Relaxed structures from a DFT study of F on O's site in SiO2 (P3221)

They can include metastable forms and reference structures, such as a clean host or a free molecule. Learned potentials proposed many of the starting structures, and made any amorphous part.

A periodic cell (FO95Si48, net moment 1 μB), relaxed in HSE06:
144
Lattice="-12.2981 4.2602 0 -2.4596 -12.7805 0 7.3788 4.2602 10.8321" pbc="T T T"
Si -6.077 -10.522 0.01
Si -13.475 -6.28 0.005
Si -3.692 -6.268 0.005
Si -6.075 -1.988 0.014
Si -1.155 -1.991 0.016
Si -10.812 -2.992 0.462
O -7.098 -6.021 0.627
O -4.591 -1.757 0.596
O -7.088 2.481 0.637
O -4.623 -10.292 0.656
O -12.039 -6.012 0.676
O -2.3 -5.927 0.716
O -11.993 2.495 0.65
O -9.557 -2.004 0.808
O -12.164 -2.356 1.032
O -4.686 -6.85 1.132
O -9.561 -6.725 1.095
O -9.537 1.722 1.145
O -2.18 -11.066 1.15
O -7.001 -2.472 1.241
O -2.155 -2.483 1.18
O -4.627 1.805 1.182
Si -3.621 -10.8 1.812
Si -10.985 -6.492 1.799
Si -6.115 -6.539 1.794
Si -1.248 -6.463 1.803
Si -3.623 -2.245 1.794
Si -10.981 1.989 1.803
Si -6.091 2.015 1.814
Si -8.443 -2.314 1.933
O -1.716 -7.873 2.426
O -4.157 -3.619 2.436
O -11.472 -7.877 2.458
O -6.67 -7.894 2.452
O 0.785 -3.637 2.459
O -6.58 0.631 2.47
O -1.69 0.61 2.465
O -8.819 -3.7 2.673
O -5.994 -5.415 2.941
O -3.526 -9.683 2.97
O -10.869 -5.379 2.96
O -1.107 -5.393 2.996
O -8.437 -1.122 3.015
O -3.58 -1.123 2.953
O 1.429 -1.143 2.95
O -6.066 3.136 2.975
Si -7.586 -8.51 3.623
Si -2.602 -8.529 3.603
Si -5.073 -4.269 3.591
Si -0.155 -4.253 3.609
Si -7.49 0.012 3.647
Si -2.639 0.001 3.617
Si -9.946 4.261 3.605
Si -9.947 -4.271 3.676
O -10.896 -3.075 4.193
O -1.094 -3.104 4.226
O 1.403 1.129 4.249
O -8.507 -7.365 4.28
O -3.549 -7.414 4.272
O -6.026 -3.155 4.257
O -8.406 1.149 4.319
O -3.561 1.152 4.26
O -1.625 -9.142 4.732
O -4.121 -4.895 4.734
O 0.768 -4.868 4.783
O -6.543 -0.63 4.782
O -1.723 -0.632 4.784
O -9.013 3.649 4.771
O -4.183 3.645 4.769
O -9.186 -4.91 4.937
Si -3.619 -6.27 5.404
Si 1.3 -6.257 5.393
Si -6.075 -2.033 5.413
Si -1.169 -2.01 5.401
Si -3.629 2.279 5.412
Si 1.325 2.256 5.399
Si -8.579 -6.29 5.481
Si -8.507 2.285 5.457
O -4.609 -1.835 6.039
O 0.29 -1.764 6.032
O -2.168 2.556 6.029
O -7.107 -5.988 6.057
O -2.172 -6.04 6.065
O -9.554 -1.764 6.063
O -7.074 2.54 6.147
O 2.772 2.475 6.072
O 0.29 -6.803 6.527
O 0.286 1.779 6.536
O -4.642 -6.737 6.559
O -2.147 -2.555 6.562
O -7.094 -2.502 6.573
O 2.753 -2.455 6.594
O -4.609 1.775 6.591
O -7.079 5.934 6.654
Si -1.149 -6.552 7.202
Si -6.093 -6.493 7.2
Si -8.545 -2.251 7.223
Si -3.605 -2.323 7.197
Si 1.282 -2.245 7.207
Si -1.168 2.025 7.178
Si -6.047 2.006 7.273
Si 3.753 1.979 7.254
O 0.788 -3.637 7.846
O -1.718 0.63 7.763
O -4.189 4.901 7.797
O -1.663 -7.927 7.861
O 3.235 -7.878 7.893
O -4.124 -3.691 7.862
O -6.564 0.615 7.89
O 3.193 0.622 7.909
O -3.535 -1.187 8.335
O -6.02 -5.408 8.389
O -1.046 -5.436 8.36
O 3.832 -5.377 8.366
O 1.295 -1.12 8.363
O -1.078 3.108 8.366
O 3.84 3.12 8.389
O -5.939 3.085 8.471
Si -2.591 -0.036 8.935
Si 2.306 -8.519 9.043
Si -5.069 -4.277 9.03
Si -0.128 -4.286 9.003
Si -7.525 0.005 9.033
Si 2.226 0.003 9.04
Si -0.153 4.248 9.019
Si -5.068 4.317 9.005
O -1.085 5.404 9.639
O 1.356 -7.401 9.703
O -1.084 -3.174 9.66
O -5.987 -3.117 9.661
O 3.853 -3.099 9.664
O -3.516 1.064 9.674
O 1.304 1.152 9.685
O -6.025 5.413 9.679
O -1.598 -0.654 10.052
F -4.045 3.861 10.112
O -4.151 -4.897 10.199
O 0.815 -4.889 10.162
O -6.624 -0.638 10.205
O 3.12 -0.644 10.209
O 0.755 3.643 10.209
O 5.71 3.647 10.198
Si -1.15 -2.017 10.777
Si -1.161 6.497 10.821

A periodic cell (FO95Si48, charge -1), relaxed in HSE06:
144
Lattice="-12.2981 4.2602 0 -2.4596 -12.7805 0 7.3788 4.2602 10.8321" pbc="T T T"
Si -10.995 -1.984 0.029
Si -6.082 -1.995 0.01
Si -8.561 2.222 0.008
Si -3.551 -6.216 0.081
O -12.011 -6.036 0.592
O -4.63 -1.747 0.645
O -11.994 2.451 0.638
O -7.098 2.49 0.629
O -4.612 -10.291 0.652
O -7.097 -6.023 0.656
O -9.537 -1.74 0.67
O -2.153 -5.934 0.816
O -9.56 -6.811 1.098
O -2.18 -2.46 1.13
O -4.621 1.792 1.149
O -2.158 -11.005 1.166
O -4.625 -6.748 1.166
O -12.005 -2.494 1.161
O -7.084 -2.47 1.178
O -9.549 1.704 1.164
Si -3.608 -10.771 1.82
Si -11.008 -6.544 1.752
Si -6.079 -6.514 1.804
Si -3.623 -2.251 1.796
Si -8.537 -2.234 1.831
Si -11.019 1.907 1.822
Si -6.082 2.003 1.779
Si -1.09 -6.444 1.946
O -11.546 -7.909 2.406
O -6.594 -7.897 2.45
O 0.745 -3.732 2.42
O -6.578 0.608 2.401
O -1.641 -7.88 2.48
O -9.039 -3.623 2.463
O -4.155 -3.62 2.456
O -1.66 0.632 2.473
O -10.898 -5.424 2.9
O 1.364 -1.167 2.924
O -3.554 -1.127 2.946
O -6.013 3.117 2.942
O -3.534 -9.637 2.96
O -6.021 -5.388 2.956
O -8.453 -1.112 2.99
O -0.893 -5.432 3.149
Si -7.523 -8.544 3.598
Si -2.584 -8.509 3.614
Si -10 -4.276 3.587
Si -5.089 -4.251 3.61
Si -2.567 -0.053 3.62
Si -7.483 0.022 3.602
Si -10.012 4.234 3.568
Si 0.224 -4.34 3.908
O -10.962 -3.183 4.226
O 1.356 1.12 4.223
O -8.456 -7.421 4.267
O -3.525 -7.375 4.263
O -6.033 -3.129 4.271
O -3.487 1.065 4.324
O -8.323 1.198 4.277
O -0.974 -3.355 4.527
O -9.071 -4.923 4.737
F 1.431 -3.448 4.695
O -1.622 -0.77 4.696
O -6.511 -0.603 4.721
O -4.118 3.584 4.727
O -9.056 3.656 4.731
O -1.688 -9.17 4.782
O -4.177 -4.887 4.772
Si 1.155 -6.149 5.216
Si -8.558 -6.286 5.406
Si -3.646 -6.259 5.417
Si -6.11 -1.994 5.415
Si -3.604 2.231 5.426
Si 1.287 2.219 5.4
Si -8.512 2.309 5.423
Si -1.111 -2.087 5.487
O -9.68 -1.669 5.967
O -7.116 -6.023 6.068
O -2.247 -5.978 6.135
O -4.676 -1.799 6.112
O 2.736 2.447 6.06
O -2.164 2.513 6.081
O -7.06 2.596 6.076
O 0.25 -1.631 6.233
O -4.673 -6.8 6.538
O 0.231 -6.711 6.462
O -7.207 -2.406 6.516
O -2.19 -2.463 6.636
O 2.82 -2.378 6.64
O 0.282 1.716 6.558
O -4.627 1.771 6.583
O -7.102 5.997 6.564
Si -8.679 -2.145 7.131
Si -6.105 -6.542 7.209
Si -1.166 -6.499 7.203
Si -6.083 2.023 7.221
Si -1.156 1.987 7.223
Si 3.751 1.989 7.224
Si -3.644 -2.257 7.261
Si 1.339 -2.224 7.255
O 3.168 -7.797 7.821
O 0.838 -3.645 7.838
O -6.629 0.635 7.822
O -1.659 -7.887 7.865
O -4.145 -3.641 7.915
O -1.705 0.621 7.869
O 3.245 0.626 7.911
O -4.167 4.86 7.851
O 3.727 -5.288 8.308
O -6.008 -5.43 8.37
O -1.04 -5.405 8.384
O -3.595 -1.12 8.409
O -5.995 3.087 8.428
O -1.052 3.108 8.375
O 3.843 3.136 8.352
O 1.435 -1.189 8.498
Si 2.32 -8.501 8.993
Si -5.09 -4.295 9.041
Si -0.097 -4.26 8.998
Si -7.558 0.025 8.994
Si -2.629 0.003 9.038
Si -5.069 4.248 9.041
Si -0.133 4.262 9.015
Si 2.346 -0.009 9.091
O -1.034 -3.119 9.639
O 1.375 -7.405 9.699
O -6.052 -3.182 9.685
O 3.932 -3.061 9.739
O 1.377 1.122 9.708
O -3.53 1.155 9.7
O -6.017 5.383 9.666
O -1.088 5.384 9.661
O -6.626 -0.683 10.102
O 5.754 3.634 10.11
O -4.168 -4.919 10.202
O 0.832 -4.877 10.166
O -1.68 -0.637 10.175
O 0.793 3.639 10.177
O -4.108 3.654 10.187
O 3.307 -0.575 10.256
Si 1.318 -6.26 10.827
Si -6.097 -2.025 10.804
Si -1.153 -2.018 10.807
Si 6.232 2.258 10.813

A periodic cell (FO95Si48, charge +1), relaxed in HSE06:
144
Lattice="-12.2981 4.2602 0 -2.4596 -12.7805 0 7.3788 4.2602 10.8321" pbc="T T T"
Si -6.068 -10.528 0.009
Si -13.457 -6.272 0.013
Si -8.538 -6.28 0.004
Si -10.94 -2.159 0.049
Si -8.527 2.251 0.01
Si -1.148 -1.992 0.055
O -2.195 -6.003 0.643
O -4.621 -1.77 0.647
O -4.614 -10.28 0.652
O -12.004 -6.014 0.657
O -7.093 -6.026 0.656
O -9.548 -1.76 0.674
O -11.988 2.508 0.675
O -7.076 2.485 0.657
O -12.061 -2.46 1.107
O -2.161 -11.039 1.167
O -9.55 -6.772 1.157
O -4.639 -6.779 1.152
O -7.084 -2.499 1.151
O -2.165 -2.485 1.19
O -9.542 1.74 1.159
O -4.613 1.765 1.171
Si -3.616 -10.791 1.811
Si -10.998 -6.527 1.811
Si -6.087 -6.53 1.812
Si -1.216 -6.509 1.81
Si -8.507 -2.261 1.841
Si -3.631 -2.256 1.823
Si -10.979 1.997 1.831
Si -6.066 1.996 1.817
O -1.687 -7.904 2.435
O -11.517 0.599 2.429
O -1.682 0.605 2.442
O -11.521 -7.903 2.457
O -6.603 -7.905 2.466
O -9.061 -3.635 2.458
O -4.139 -3.642 2.458
O -6.58 0.614 2.462
O -3.537 -9.679 2.978
O -10.916 -5.403 2.965
O -6.004 -5.409 2.967
O -1.087 -5.403 2.963
O 1.4 -1.168 3.003
O -8.455 -1.13 2.976
O -3.564 -1.137 2.978
O -6.005 3.11 2.981
Si -7.533 -8.529 3.624
Si -2.605 -8.534 3.611
Si -9.987 -4.27 3.625
Si -5.074 -4.268 3.614
Si -0.146 -4.265 3.609
Si -7.51 0.006 3.627
Si -2.611 -0.005 3.611
Si -9.975 4.255 3.631
O -1.077 -3.119 4.238
O -8.47 -7.393 4.276
O -3.533 -7.389 4.255
O -10.922 -3.126 4.256
O -6.019 -3.132 4.253
O -8.442 1.147 4.271
O -3.534 1.145 4.254
O 1.375 1.124 4.27
O -1.648 -9.143 4.755
O -9.056 -4.893 4.784
O -4.143 -4.891 4.775
O 0.785 -4.891 4.763
O -6.59 -0.629 4.786
O -1.68 -0.628 4.77
O -9.027 3.649 4.787
O -4.144 3.636 4.794
Si -8.538 -6.272 5.429
Si -3.603 -6.267 5.409
Si 1.303 -6.267 5.419
Si -6.081 -2.019 5.419
Si -1.154 -2.009 5.406
Si -8.53 2.262 5.432
Si -3.605 2.254 5.415
Si 1.32 2.26 5.412
O 2.783 2.488 6.045
O -7.079 -6.037 6.074
O -2.154 -6.019 6.056
O -9.54 -1.766 6.059
O -4.622 -1.791 6.056
O 0.3 -1.771 6.051
O -7.077 2.497 6.099
O -2.158 2.502 6.073
O -4.607 -6.771 6.575
O 0.299 -6.765 6.577
O -7.085 -2.514 6.579
O -2.156 -2.519 6.562
O 2.759 -2.496 6.583
O -4.605 1.742 6.582
O 0.317 1.792 6.586
O -7.059 6.012 6.616
Si -6.047 -6.493 7.213
Si -1.155 -6.519 7.22
Si -8.54 -2.27 7.22
Si -3.609 -2.283 7.205
Si 1.298 -2.262 7.218
Si -6.064 1.941 7.211
Si -1.14 2.011 7.222
Si 3.762 1.996 7.224
O -1.687 -7.898 7.862
O 3.234 -7.91 7.86
O -4.122 -3.652 7.876
O 0.786 -3.641 7.867
O -6.58 0.585 7.881
O -1.645 0.618 7.859
O 3.248 0.615 7.87
O -4.106 4.89 7.891
O -5.989 -5.406 8.393
O -1.083 -5.405 8.382
O 3.83 -5.417 8.386
O -3.533 -1.146 8.354
O 1.356 -1.132 8.369
O -5.954 3.052 8.416
O -1.095 3.118 8.398
O 3.823 3.113 8.384
Si -5.14 4.298 8.923
Si 2.309 -8.533 9.021
Si -5.052 -4.261 9.041
Si -0.143 -4.269 9.026
Si -7.535 -0.024 9.037
Si -2.573 -0.037 8.99
Si 2.295 -0.002 9.018
Si -0.146 4.261 9.028
O -3.521 1.13 9.637
O 1.391 -7.405 9.7
O -5.992 -3.125 9.68
O -1.08 -3.129 9.672
O 3.84 -3.125 9.663
O 1.369 1.144 9.665
O -1.095 5.387 9.683
O -5.959 5.313 9.794
F -4.069 3.577 10.124
O 5.729 3.59 10.144
O -4.129 -4.89 10.202
O 0.792 -4.896 10.18
O -6.602 -0.632 10.202
O -1.685 -0.633 10.19
O 3.222 -0.632 10.177
O 0.786 3.64 10.187
Si 3.731 -2.012 10.823
Si 1.308 2.26 10.825

A periodic cell (FO95Si48, net moment 1 μB), relaxed in HSE06:
144
Lattice="-12.2981 4.2602 0 -2.4596 -12.7805 0 7.3788 4.2602 10.8321" pbc="T T T"
Si -8.523 -6.283 0.018
Si -6.073 -2.052 0.041
Si -8.529 2.265 0.001
Si -3.565 -6.246 0.055
O -11.993 2.802 0.508
O -4.601 -10.287 0.618
O -11.974 -6.03 0.649
O -9.511 -1.769 0.64
O -7.075 -6.026 0.673
O -4.614 -1.794 0.669
O -7.078 2.488 0.654
O -2.144 -5.965 0.769
O -2.143 -11.01 1.141
O -11.97 -2.501 1.142
O -9.531 -6.802 1.167
O -4.605 -6.763 1.172
O -7.072 -2.558 1.203
O -2.111 -2.43 1.162
O -4.602 1.787 1.152
O -9.584 1.869 1.152
Si -11.069 2.176 1.669
Si -3.594 -10.756 1.787
Si -10.984 -6.545 1.812
Si -6.051 -6.506 1.825
Si -8.53 -2.264 1.822
Si -3.572 -2.238 1.815
Si -6.054 2.007 1.804
Si -1.082 -6.498 1.863
O 0.471 -3.451 2.058
O -11.544 -7.915 2.45
O -6.554 0.619 2.441
O -6.578 -7.875 2.482
O -1.601 -7.872 2.51
O -9.091 -3.613 2.488
O -4.045 -3.623 2.49
O -1.657 0.662 2.463
O -3.513 -9.616 2.924
O -8.446 -1.114 2.947
O -10.897 -5.439 2.978
O -5.94 -5.377 2.97
O -3.52 -1.107 2.963
O 1.312 -1.125 2.96
O -5.978 3.123 2.966
O -0.881 -5.415 3.058
Si -0.114 -4.055 3.418
Si -7.512 -8.518 3.625
Si -2.578 -8.51 3.623
Si -9.993 -4.284 3.642
Si -4.995 -4.255 3.633
Si -7.497 0.009 3.598
Si -2.59 0.031 3.615
Si -10.025 4.257 3.611
O -8.401 1.168 4.243
O -8.47 -7.405 4.282
O -3.514 -7.372 4.266
F 1.218 -4.206 4.274
O -10.966 -3.209 4.334
O -5.941 -3.127 4.283
O -1.079 -3.09 4.25
O 1.33 1.127 4.257
O -3.535 1.154 4.272
O -1.688 -9.162 4.797
O -9.023 -4.898 4.773
O -4.06 -4.883 4.79
O -6.573 -0.625 4.753
O -1.653 -0.592 4.772
O -9.099 3.627 4.768
O -4.108 3.65 4.779
Si -8.522 -6.274 5.431
Si -3.561 -6.27 5.442
Si -6.065 -1.994 5.422
Si -1.146 -1.972 5.42
Si 1.288 2.235 5.428
Si -8.534 2.264 5.412
Si -3.608 2.27 5.434
Si 1.192 -6.399 5.551
O 2.763 2.437 6.031
O -2.102 -6.085 6.103
O -7.057 -6.041 6.053
O -9.612 -1.785 6.096
O -4.628 -1.721 6.091
O 0.302 -1.741 6.081
O -7.099 2.549 6.084
O -2.157 2.485 6.094
O -4.589 -6.755 6.586
O -7.105 -2.475 6.555
O -2.164 -2.484 6.557
O 2.758 -2.526 6.557
O -4.633 1.795 6.582
O 0.302 1.758 6.612
O -7.066 6.036 6.603
O 0.308 -7.034 6.768
Si -6.051 -6.524 7.215
Si -3.612 -2.255 7.22
Si 1.316 -2.267 7.222
Si -8.551 -2.235 7.223
Si -6.083 2.044 7.231
Si 3.761 2.001 7.218
Si -1.156 -6.61 7.305
Si -1.161 1.966 7.251
O -4.132 -3.652 7.821
O 0.769 -3.648 7.845
O -1.773 -7.943 7.943
O 3.248 -7.877 7.878
O -1.666 0.564 7.861
O 3.267 0.63 7.9
O -6.588 0.654 7.864
O -4.111 4.879 7.862
O 3.779 3.164 8.331
O -5.991 -5.403 8.371
O -1.054 -5.441 8.415
O 3.847 -5.365 8.375
O -3.53 -1.177 8.415
O 1.431 -1.17 8.399
O -6.006 3.158 8.397
O -1.125 3.043 8.452
Si 2.247 -8.478 8.985
Si -5.042 -4.268 9
Si -0.138 -4.266 9.028
Si -7.494 0.012 9.031
Si -2.592 -0.031 9.042
Si -5.041 4.279 9.034
Si 2.346 -0.018 9.054
Si -0.208 4.192 9.105
O 1.33 -7.328 9.635
O -5.961 -3.131 9.666
O -1.071 -3.123 9.671
O 3.919 -3.105 9.732
O -3.517 1.126 9.666
O 1.386 1.096 9.708
O -5.938 5.441 9.697
O -1.137 5.329 9.756
O -4.067 -4.889 10.122
O 0.813 -4.839 10.197
O -6.542 -0.634 10.159
O -1.666 -0.638 10.214
O 3.294 -0.62 10.214
O -4.1 3.627 10.166
O 0.755 3.582 10.244
O 5.59 3.668 10.162
Si 1.314 -6.236 10.819
Si -6.042 -2.01 10.82
Si -3.583 2.252 10.817
Si 6.227 2.349 10.799
